Computed values

Within r2SCAN meta-GGA, a free-standing (001) slab, 1.88 nm thick, of iridium monosilicide (space group Pnma) (slab of 24 atomic planes cleaved to leave Si 0.89 Å above the underlying Ir plane on each face, conduction along [100] at 300 K) (remark: not checked against measurements) is found to have a ballistic conductance per unit width G/W of 3.75 G₀/nm, an area-normalized ballistic conductance of 0.154 ×10¹⁵ S/m², a ballistic conductance per unit area normalised by its bulk value of 0.821 and a relative conductivity σ/σ_bulk (constant-τ approximation, same τ for both) of 0.531.
A free-standing (11-20) slab, 1.13 nm thick, of molybdenum phosphide (space group P-6m2) (7-atomic-layer slab, ordered N adsorption on the top side at a coverage of 5.6 × 10¹⁴ atoms/cm², conduction along [0001] at 300 K) was studied in r2SCAN meta-GGA (remark: not checked against measurements; magnetic here, unlike the bulk, perhaps spuriously; functionals differ widely on its moments), where its ballistic conductance per unit width G/W equals 6.08 G₀/nm, its area-normalized ballistic conductance equals 0.416 ×10¹⁵ S/m², its ballistic conductance per unit area normalised by its bulk value equals 0.567, its relative conductivity σ/σ_bulk (constant-τ approximation, same τ for both) equals 0.248, its percentage of ballistic conductance carried by majority-spin electrons equals 54 % and its ballistic conductance normalized to the clean-film value in the same crystallographic direction equals 0.900.
Within r²SCAN on rescaled PBEsol geometries, a free-standing (100) slab, 1.73 nm thick, of nickel (space group Fm-3m) (10-layer slab at 300 K, current in the [011] direction) (remark: not checked against measurements; a lower magnetic state may have been missed) is found to have a width-normalized ballistic conductance at ΔEF = -0.2 eV of 32.2 G₀/nm, a width-normalized ballistic conductance at ΔEF = -0.1 eV of 32.6 G₀/nm, a width-normalized ballistic conductance at ΔEF = +0.1 eV of 36.2 G₀/nm and a width-normalized ballistic conductance at ΔEF = +0.2 eV of 34.0 G₀/nm.
Within r2SCAN meta-GGA, a free-standing (10-11) slab, 1.78 nm thick, of titanium (space group P63/mmc) (thickness 16 atomic layers, two Ti-terminated surfaces, each cut 0.37 Å above the underlying layer, T = 300 K, I ∥ [11-2-3]) (remark: not checked against measurements; magnetic here, unlike the bulk, perhaps spuriously; functionals differ widely on its moments) is found to have a ballistic conductance per unit width G/W of 8.07 G₀/nm, an area-normalized ballistic conductance of 0.351 ×10¹⁵ S/m², a ballistic conductance per unit area normalised by its bulk value of 0.525, a relative conductivity σ/σ_bulk (constant-τ approximation, same τ for both) of 0.380 and a percentage of ballistic conductance carried by majority-spin electrons of 46 %.
A free-standing (100) slab, 0.21 nm thick, of ditungsten nitride (space group I41/amd) (conduction along [001] at 300 K, thickness of 1 atomic plane) was studied in PBEsol on rescaled r²SCAN geometries (remark: not checked against measurements), where its width-normalized ballistic conductance at ΔEF = -0.2 eV equals 1.64 G₀/nm, its width-normalized ballistic conductance at ΔEF = -0.1 eV equals 1.80 G₀/nm, its width-normalized ballistic conductance at ΔEF = +0.1 eV equals 2.56 G₀/nm and its width-normalized ballistic conductance at ΔEF = +0.2 eV equals 2.26 G₀/nm.
Within r2SCAN meta-GGA, a free-standing (100) slab, 1.75 nm thick, of cobalt monosilicide (space group P213) (ordered adsorption of 5.2 H atoms per nm² on the upper surface of a film 32 atomic layers thick, both surfaces ending in Co/Si and cut 0.87 Å above the next Co/Si layer, current flow at 300 K along the in-plane <100> direction that conducts better) (remark: not checked against measurements; magnetic here, unlike the bulk, perhaps spuriously; functionals differ widely on its moments) is found to have a width-normalized ballistic conductance at ΔEF = -0.2 eV of 5.10 G₀/nm, a width-normalized ballistic conductance at ΔEF = -0.1 eV of 4.03 G₀/nm, a width-normalized ballistic conductance at ΔEF = +0.1 eV of 4.31 G₀/nm and a width-normalized ballistic conductance at ΔEF = +0.2 eV of 4.43 G₀/nm.
A free-standing (100) slab, 0.45 nm thick, of AlOs (space group Pm-3m) (3-atomic-layer slab, Al termination on both surfaces, 300 K, current ∥ [011]) was studied in r2SCAN meta-GGA (remark: not checked against measurements; the relaxation wasn't fully converged; magnetic here, unlike the bulk, perhaps spuriously), where its width-normalized ballistic conductance at ΔEF = -0.2 eV equals 3.44 G₀/nm, its width-normalized ballistic conductance at ΔEF = -0.1 eV equals 3.39 G₀/nm, its width-normalized ballistic conductance at ΔEF = +0.1 eV equals 2.97 G₀/nm and its width-normalized ballistic conductance at ΔEF = +0.2 eV equals 2.88 G₀/nm.
Within RPBE on rescaled PBEsol geometries, a free-standing (0001) slab, 1.19 nm thick, of cobalt (space group P63/mmc) (6-atomic-layer slab, ordered N adsorption on the top side at a coverage of 9.6 × 10¹⁴ atoms/cm², conduction along [1-100] at 300 K) (remark: not checked against measurements) is found to have a width-normalized ballistic conductance at ΔEF = -0.2 eV of 14.4 G₀/nm, a width-normalized ballistic conductance at ΔEF = -0.1 eV of 14.4 G₀/nm, a width-normalized ballistic conductance at ΔEF = +0.1 eV of 15.1 G₀/nm and a width-normalized ballistic conductance at ΔEF = +0.2 eV of 15.6 G₀/nm.